Simulation summary

crystal, symmetry, system, observed, theory, remark, result
L11 CuNi, -, -, -, PET-MAD-S 1.6 (machine-learned potential), -, mean atomic volume 11 Å3/atom
AuAlNCl, R3m, -, -, PBE+D3(BJ), doubtful, c-axis lattice parameter 18.51 Å; ⟨d⟩ from the Au site to its 3 NNs 2.194 Å
beta-niobium subnitride, -, +1.2% biaxial strain in the (0001) plane, -, PET-OMAD-S (machine-learned potential), -, mean atomic volume 13 Å3/atom
Ba2TiSnO6 (barium titanium tin oxide), Pmm2, -0.75% biaxial strain in the (001) plane, -, PBE, -, distance from titanium to the furthest atom in its first coordination sphere 2.042 Å; relative change in the (001) interplanar spacing 0.686 %
InB5P6, P-62m, -, -, PBE+D3(BJ), -, mean atomic volume 17 Å3/atom
Ca3H2I4, I4/mmm, at 1.5 GPa, -, r2SCAN, -, relative volume change -8.137 %
Mg2ZnO3 (magnesium zinc oxide), P-3m1, -, -, AM05+U, -, reciprocal of the direction-averaged inverse hole effective mass 1.139 m₀
Pb2TiZrO6 (lead titanium zirconium oxide), P4/mmm, on the lattice of Pb2HfZrO6, -, r2SCAN, -, mean distance to the closest neighbouring atom 2.208 Å; ⟨d⟩ from the Ti site to its 6 NNs 2.025 Å
Cu2CdSnO4, C2/m, -1% biaxial strain in the (001) plane, -, PBE+D3(BJ), -, elastic strain energy 1.801 meV per atom; avg. in-plane stress (+ = tension) -2.011 GPa
Al8P2As3Sb3, P3m1, -, -, PBE, -, mean atomic volume 25 Å3/atom
Mn4Na4PAs3, P4mm, "+1.6% biaxial strain in the (100) plane, other dimensions held", -, LDA, -, maximum local spin moment 3.755 Bohr magnetons
barium aluminum niobate, Fm-3m, -, -, LDA, doubtful, reciprocal of the direction-averaged inverse hole effective mass 1.006 m₀
AlSiGeTaO8, I-4m2, -, -, SevenNet-0 (machine-learned potential), -, mean atomic volume 10 Å3/atom
Na2HfMoO6 (sodium hafnium molybdenum oxide), R3, +0.5% uniaxial strain along [1-100], -, PBEsol, doubtful, m_e* 0.59 m₀
Al6P5As, P-4m2, at 2 GPa, -, PBEsol, without LO-TO splitting, maximum zone-center phonon frequency (no LO-TO splitting) 483 cm^-1
NbSiC2, P3m1, -, -, PBEsol, -, E_f 0.0 eV per atom
titanium orthosilicate, C2, -, -, HSEsol, -, calculated VBM–CBM gap 5.5 eV
Li2TaNbO6 (lithium tantalum niobium oxide), R-3, "+1% uniaxial strain along [11-20], other dimensions held", -, PBEsol, -, mean distance to the closest neighbouring atom 1.986 Å; distance from oxygen to the closest atom in its first coordination shell 1.978 Å; distance from oxygen to the furthest atom in its first coordination sphere 2.016 Å
In6BAs7, R3m, -, -, PET-MAD-S 1.6+D3(BJ) (machine-learned potential), without LO-TO splitting, maximum zone-center phonon frequency (no LO-TO splitting) 622 cm^-1
Sr2NbZrO6 (strontium niobium zirconium oxide), P4/mmm, -, -, r2SCAN, -, mean density of states in a window of roughly ±0.2 eV centred on E_F 0.222 states/eV per atom
cubic Ti2MgO4, -, +2% biaxial strain in the (001) plane, -, LDA, -, magnetization M 0.0 Bohr magnetons per atom
Se, P3121, +4.5% biaxial strain in the (0001) plane, "unstrained Se (hexagonal, P3121): band gap = 1.74 eV (300 K)", HSE06@PBE, -, calculated VBM–CBM gap 1.4 eV
HfTi2N3 (hafnium titanium nitride), I4/mmm, -, -, PBEsol, -, mean atomic volume 10 Å3/atom
TaSiC2, R3m, "-2.4% uniaxial strain along [1-100], other dimensions held", -, r2SCAN, -, "mean density of states in a window of roughly ±0.2 eV centred on E_F 0.374 states/eV per atom; mean carrier speed at the Fermi energy 3.675 10⁵ m/s; elastic strain energy 9.567 meV per atom; uniaxial stress (+ tensile, − compressive) -10.39 GPa"